Simulation summary

Within DD-PBE0 on HSE06 geometries, Ti on Si's site next to a vacancy of C in 4H-SiC in P63mc (4H polytype, charge +1, spin 1/2, on the hexagonal site of C and the quasi-cubic site of Si, about Cs symmetry, nucleus: C with 4 Si at 1.87 to 1.93 Å, 2.87 Å from the atom with the most spin) is found to have an isotropic ¹³C hyperfine coupling constant of 34.8 MHz, an axial component b of the carbon-13 hyperfine tensor (A∥ = a + 2b) of 6.26 MHz and a spin-up minus spin-down electron count in the atom's Voronoi cell of 0.064 electrons. a T-phase (P42/nmc) HfO2 (001) film with 6 layers of metal ions and vacuum on both sides (reference cell for hkl: 3.6 × 3.6 × 5.2 Å, adsorbate loading per face: 2 HF per 25 Å²) was studied in r²SCAN+rVV10 (remark: the same calculation in HSE06 missed its lab check; it may have no barrier to the lower form; sensitive to the arrangement of H; only metastable; the k-mesh can miss a band edge), where its average bulk-referenced IP of the two surfaces equals 7.91 eV. A C atom (bonded to H, O and C, and to Ti of the surface) of intact adsorbed MeCHO on bare TiN(100) (coverage 0.86 per nm²) was studied in r²SCAN ΔSCF on r²SCAN+rVV10 geometries (remark: its lab check passed, but had no case like this), where its C 1s core-level binding energy (CLBE, Fermi-level reference, aligned to one measured peak) equals 284.55 eV. A silver interstitial (Ag_{i}) in alpha-Si3N4 was studied in DD-RSH-CAM (remark: a lower state may be missing; a charge may not be stable; this method missed its lab check on levels), where its full width at half maximum of the emission band at 300 K for hole capture at charge 0 equals 0.61 eV. surface decomposition of MoOCl2* to MoCl2* + O* on the Si termination of Mo5Si3(110) was studied in rev-vdW-DF2, where its transition-state Mo–O bond length for the bond being broken equals 2.44 Å, its ν_imag of the transition state (magnitude, slab frozen) equals 246 1/cm, its Bader charge on the adsorbate in the transition state (net) equals -2.05 e and its ΔZPE‡ (forward) equals -0.04 eV. Within harmonic transition-state theory on optB88-vdW//rev-vdW-DF2, the elementary step WO2I2* + * → WOI2* + O* on W(110) (remark: the same calculation in rev-vdW-DF2 missed its lab check on barriers) is found to have a lg(k_fwd/s⁻¹) at 200 °C of 6.3, a lg(k_fwd/s⁻¹) at 300 °C of 7.5, a lg(k_fwd/s⁻¹) at 400 °C of 8.4, a base-10 logarithm of the per-site reverse rate constant in s⁻¹ at 300 °C and unit coverages of 4.1 and a reactive sticking coefficient at 300 °C (log10) of 0.0. Within transition-state theory on ωB97M(2)//ωB97M-V, the gas-phase reaction TiCp2Me2 + H2 → TiCp2HMe + CH4 (remark: not checked against measurements) is found to have a log10 of the pseudo-first-order rate coefficient (s⁻¹) at 200 °C under 100 Pa of the co-reactant of -6.4, a log10 of the pseudo-first-order rate coefficient (s⁻¹) at 300 °C under 100 Pa of the co-reactant of -4.7 and a log10 of the pseudo-first-order rate coefficient (s⁻¹) at 400 °C under 100 Pa of the co-reactant of -3.6. Within HSE06 on r²SCAN geometries, a Ga atom (bonded to 4 O; 3.75 Å from the defect) at an O vacancy holding one H (charge +1; as H on metal; the missing O was bonded to 2 In and 1 Zn; nearest metals In at 1.9 Å, Zn at 2.3 Å, In at 2.6 Å, Ga at 2.9 Å and Ga at 3.3 Å) in amorphous In-Ga-Zn oxide (In:Ga:Zn = 3:2:1) (remark: such values missed their lab check; a learned potential made the glass; includes a lasting rearrangement of the glass) is found to have a ⁷¹Ga QCC (C_Q) of 27.1 MHz. As_Mo in Mo(110) (site depth 2.1 Å) was studied in r²SCAN+rVV10 on rescaled rev-vdW-DF2 geometries (remark: the same calculation in rev-vdW-DF2 missed its lab check on pure metals), where its substitutional impurity formation energy (μ_As set by gaseous AsH3 minus 3/2 H2, μ_Mo by bulk solid Mo) equals -0.06 eV and its solute segregation energy (zero at the corresponding site 4.4 Å deep, negative where this site is more stable) equals 0.18 eV. Mg and V co-doped wurtzite AlN (4.17% and 2.08% of cation sites, respectively) (fully relaxed, single Al45Mg2VN48 SQS) was studied in DFT-LDA (remark: the same calculation in HSE06 missed its lab check), where its calculated band gap (counting any defect levels) equals 1.56 eV. Within r²SCAN+rVV10//rev-vdW-DF2, surface-bound CH3NCH2 on aluminum-terminated Al3Ti(110) (remark: the same calculation in rev-vdW-DF2 missed its lab check) is found to have an adsorption energy (negative values indicate binding) of -1.42 eV and an E_form (ref. CH4(g), NH3(g), H2(g)) of 2.07 eV. Within ωB97M-V//ωB97X-D3(BJ), the SnFCl2⁺ + F dissociation pathway of isolated SnF2Cl2⁺ (remark: not checked against measurements) is found to have a 0 K dissociation energy of 1.67 eV. the surface reaction IrCl2* + H* ⟶ IrCl* + HCl* on the Ir(111) slab was studied in harmonic transition-state theory on r²SCAN+rVV10//rev-vdW-DF2 (remark: the same calculation in rev-vdW-DF2 missed its lab check on barriers), where its base-10 logarithm of the per-site reverse rate constant in s⁻¹ at 300 °C and unit coverages equals 11.2. An O atom (bonded to 1 In, 1 Ga and 2 Zn; 2.86 Å from the defect) at an O vacancy (charge +2; the missing O was bonded to 2 In, 1 Ga and 1 Zn; nearest metals In at 2.3 Å, In at 2.3 Å, Zn at 2.5 Å, Ga at 2.9 Å and In at 3.3 Å) in amorphous phase of In-Ga-Zn-O with 5:1:3 cation stoichiometry was studied in HSE06 on r²SCAN geometries (remark: such values missed their lab check; a learned potential made the glass; the structure isn't a minimum in HSE06; includes a lasting rearrangement of the glass), where its ¹⁷O quadrupolar coupling constant C_Q equals 3.21 MHz. the reaction CHCHCHCO* → CCHCHCO* + H* on Ru(0001) was studied in optB88-vdW//rev-vdW-DF2 (remark: not checked against measurements), where its ΔE of reaction with adsorbates at infinite separation equals -0.34 eV. Within r²SCAN+rVV10 on r²SCAN geometries, an interstitial In in organosilicate glass (SiCOH) with a methyl-to-Si ratio of 1 (charge state 0, ground-state site in each structural model, averaged over models) (remark: not checked against measurements; the glass is a bond-switching model) is found to have a solution energy with respect to elemental bulk In of 2.06 eV and a solution energy relative to a free In atom of -0.58 eV.